First-principles data

rhombohedral Ca4Zn3Al [R-3m]
functional: DFT-r2SCAN
E_f: -0.23 eV per atom

tetragonal MnGa [I41/amd]
functional: DFT-r2SCAN
reflectivity at 450 nm: 50 %
reflectivity at 550 nm: 54 %
reflectivity at 633 nm: 57 %
reflectivity at 650 nm: 56 %

tetragonal Ca2MgNi4P3 [P-4m2]
functional: DFT-r2SCAN
Ca 3d PDOS at EF (states/eV/Ca atom): 0.31
Ni 3d PDOS at EF (states/eV/Ni atom): 0.67
P 3p PDOS at EF (states/eV/P atom): 0.41

orthorhombic Au2GeBi [Pmmn]
functional: DFT-r2SCAN
mean atoms-in-molecules (AIM) basin volume for Au: 22.7 Å^3
mean atoms-in-molecules (AIM) basin volume for Ge: 17.5 Å^3
mean atoms-in-molecules (AIM) basin volume for Bi: 27.3 Å^3

orthorhombic LaNi10Si2 [Immm]
functional: DFT-r2SCAN
average QTAIM charge of La: 1.42 e
average QTAIM charge of Ni: -0.19 e
average QTAIM charge of Si: 0.23 e

Ca4RhIn [C2/c]
functional: DFT-r2SCAN
Rh 4d PDOS per atom integrated over occupied states: 9.0
occupied Rh 4d band center relative to the Fermi level: -2.00 eV
In 5s PDOS per atom integrated over occupied states: 1.7
occupied In 5s band center relative to the Fermi level: -5.27 eV
In 5p PDOS per atom integrated over occupied states: 3.6
occupied In 5p band center relative to the Fermi level: -1.18 eV

tetragonal LaAu4Al4 [P42/nmc]
functional: DFT-r2SCAN
wavelength of the reflectance dip: 390 nm
dip reflectance: 52 %

monoclinic LaPtTe [C2/m]
functional: r2SCAN+rVV10
dNN(Pt–Pt): 2.65 angstrom
Pt–Te nearest-neighbor distance: 2.71 angstrom
La–Pt nearest-neighbor distance: 3.13 angstrom

monoclinic TbB3O6 [C2/c]
functional: r2SCAN shifted to the HSE06 gap
remark: 4f levels left out
threshold energy for direct absorption of 1 per micrometer: 7.76 eV
theoretical E_onset − Eg: 0.21 eV
threshold energy for direct absorption of 10 per micrometer: 8.42 eV
optical absorption coefficient for vertical transitions at a wavelength of 589 nm: 0.00 per μm
ideal PCE at 0.5 μm absorber thickness (direct transitions only): 0.0 %

tetragonal NaReNiP2 [I-4m2]
functional: DFT-HSE06
theoretical band-gap energy (incl. SOC): 0.00 eV

Ag2Fe(BO3)2 [P-1]
functional: r2SCAN+U
B–O nearest-neighbor distance: 1.36 angstrom
Fe–O nearest-neighbor distance: 1.98 angstrom
Ag–O nearest-neighbor distance: 2.19 angstrom

rhombohedral Na2Ta4O11 [R-3c]
functional: r2SCAN shifted to the HSE06 gap
threshold energy for direct absorption of 1 per micrometer: 5.19 eV
theoretical E_onset − Eg: 0.14 eV
threshold energy for direct absorption of 10 per micrometer: 5.28 eV
optical absorption coefficient for vertical transitions at a wavelength of 589 nm: 0.00 per μm
ideal PCE at 0.5 μm absorber thickness (direct transitions only): 0.0 %

monoclinic Y3InO [C2/c]
functional: DFT-r2SCAN
electric field gradient Vzz at In: -1.64 ×10²¹ V/m²
EFG asymmetry (In): 0.80
modulus of the indium nuclear quadrupole coupling e²Qq/h: 30.6 MHz
highest pure quadrupole resonance frequency of indium: 4.83 MHz
electric field gradient Vzz at O: 3.65 ×10²¹ V/m²
EFG asymmetry (O): 0.24

Ca8IrPd2 [Cm]
functional: DFT-r2SCAN
mean atomic volume: 30.5 Å3/atom

trigonal EuLu2S3 [P-3m1]
functional: DFT-HSE06
theoretical band gap Eg: 0.00 eV

orthorhombic Pt3V2S8 [Pbam]
functional: DFT-r2SCAN
Pt–S nearest-neighbor distance: 2.30 angstrom
V–S nearest-neighbor distance: 2.34 angstrom

monoclinic Tl3LaY2Te6 [C2/m]
functional: DFT-HSE06
theoretical band gap Eg: 1.11 eV

monoclinic ScPd6Sb2 [C2/m]
functional: DFT-r2SCAN
E_f: -0.59 eV per atom

tetragonal Tl4HgI6 [P4/mnc]
functional: r2SCAN+rVV10
electron effective mass in the ab plane: 0.85 m0
effective mass of electrons along the crystallographic c axis: 0.16 m0

triclinic ZrMn3 [P1]
functional: DFT-r2SCAN
density of states at the Fermi level: 0.79 per eV per atom

C15 LuFe2
functional: DFT-r2SCAN
L* value: 81
CIELAB a* (+ red, − green): -1
b*: 6
C* value in CIELAB color space: 7

cubic Gd3Sb5O12 [I-43m]
functional: DFT-r2SCAN
bulk/shear modulus ratio: 1.52
longitudinal wave speed cL: 4.42 km s⁻¹
shear wave velocity: 2.62 km s⁻¹
Debye sound velocity vD: 2.90 km s⁻¹
T_Debye: 342 K
κL,min: 0.84 W/(m K)

BaGa2Sb2O7 [R32]
functional: DFT-r2SCAN
hole effective mass mh* in the (001) plane: 3.4 m0
hole effective mass along the c axis: 1.0 m0

tetragonal ScTiN2 [P4/mmm]
functional: DFT-r2SCAN
modulus of the titanium nuclear quadrupole coupling e²Qq/h: 3.72 MHz
highest pure quadrupole resonance frequency of titanium: 0.798 MHz